{"compound": "RbCuAlF6", "space_group": "P312", "method": "hybrid DFT (HSE06)", "largest local spin magnetic moment μ_spin [Bohr magnetons]": 0.784}
{"compound": "Rb3MnCl5", "space_group": "I4/mcm, No. 140", "system": "constrained to the Cs3MnCl5 lattice", "method": "hybrid DFT (HSE06)", "largest local spin magnetic moment μ_spin [Bohr magnetons]": 4.484}